We ran DFT (r2SCAN) on tetragonal Hf$_4$Co (space group I4/m, #87) and found that its quadrupole coupling size (Co) is 14.9 MHz and its highest NQR line (Co) is 2.99 MHz. When orthorhombic CsNa$_5$Sb$_2$ (space group Immm, #71) is calculated with r²SCAN+rVV10, the quadrupole coupling size (Sb) is 82.2 MHz and the highest NQR line (Sb) is 22.9 MHz. When Ti2MoNi (space group P4/mmm) is calculated with DFT (r2SCAN), the quadrupole coupling size (Mo) is 3.21 MHz, the highest NQR line (Mo) is 0.964 MHz, the field gradient Vzz (Ni) is -3.11 ×10²¹ V/m², the field gradient's asymmetry (Ni) is 0.00, the quadrupole coupling size (Ni) is 12.2 MHz and the highest NQR line (Ni) is 6.08 MHz. When cubic La$_3$S$_4$ (space group I$\bar{4}$3d, #220) is calculated with DFT (r2SCAN), the quadrupole coupling size (S) is 2.47 MHz and the highest NQR line (S) is 1.23 MHz. When orthorhombic MnCo$_2$Zn (space group Imm2, #44) is calculated with DFT (r2SCAN), the quadrupole coupling size (Zn) is 8.69 MHz and the highest NQR line (Zn) is 2.58 MHz. When orthorhombic Pd$_2$Ag$_5$Al (space group Pbam, #55) is calculated with DFT (r2SCAN), the quadrupole coupling size (Al) is 9.41 MHz and the highest NQR line (Al) is 2.70 MHz. When orthorhombic lanthanum oxynitrate (space group Pcca, #54) is calculated with r²SCAN+rVV10, the quadrupole coupling size (N) is 0.456 MHz and the highest NQR line (N) is 0.401 MHz. When NaAg2Br2Cl (space group Cmc21) is calculated with r²SCAN+rVV10, the quadrupole coupling size (Cl) is 8.81 MHz and the highest NQR line (Cl) is 5.04 MHz. We ran r²SCAN+rVV10 on trigonal Cs$_2$CaCdBr$_6$ (space group P$\bar{3}$m1, #164) and found that its quadrupole coupling size (Br) is 91.2 MHz and its highest NQR line (Br) is 47.8 MHz. When tetragonal TiNbPdCu (space group P4mm, #99) is calculated with DFT (r2SCAN), the quadrupole coupling size (Nb) is 22.8 MHz, the highest NQR line (Nb) is 3.79 MHz, the field gradient Vzz (Pd) is -6.42 ×10²¹ V/m², the field gradient's asymmetry (Pd) is 0.00, the quadrupole coupling size (Pd) is 103 MHz and the highest NQR line (Pd) is 30.8 MHz. When tetragonal SrCuBiSb (space group P4/nmm, #129) is calculated with r²SCAN+rVV10, the quadrupole coupling size (Cu) is 2.15 MHz, the highest NQR line (Cu) is 1.08 MHz, the field gradient Vzz (Bi) is -83.7 ×10²¹ V/m², the field gradient's asymmetry (Bi) is 0.00, the quadrupole coupling size (Bi) is 854 MHz and the highest NQR line (Bi) is 142 MHz. When PaTaVO6 (space group P-31c) is calculated with r²SCAN+U, the quadrupole coupling size (V) is 0.790 MHz, the highest NQR line (V) is 0.169 MHz, the field gradient Vzz (O) is 2.63 ×10²¹ V/m², the field gradient's asymmetry (O) is 0.90, the quadrupole coupling size (O) is 1.63 MHz and the highest NQR line (O) is 0.438 MHz. We ran r²SCAN+U+rVV10 on monoclinic CsKCuCl$_4$ (space group P2$_1$/m, #11) and found that its quadrupole coupling size (K) is 2.06 MHz, its highest NQR line (K) is 1.03 MHz, its field gradient Vzz (Cu) is -18.1 ×10²¹ V/m², its field gradient's asymmetry (Cu) is 0.14, its quadrupole coupling size (Cu) is 96.2 MHz and its highest NQR line (Cu) is 48.3 MHz. We ran DFT (r2SCAN) on tetragonal EuCu$_2$SiS$_4$ (space group I$\bar{4}$2m, #121) and found that its quadrupole coupling size (S) is 14.6 MHz and its highest NQR line (S) is 8.10 MHz. When monoclinic TiNb$_4$Al (space group P2$_1$/m, #11) is calculated with DFT (r2SCAN), the quadrupole coupling size (Al) is 1.87 MHz and the highest NQR line (Al) is 0.540 MHz. We ran DFT (r2SCAN) on monoclinic Au$_8$In$_2$Sb (space group C2/m, #12) and found that its quadrupole coupling size (Sb) is 205 MHz and its highest NQR line (Sb) is 58.8 MHz.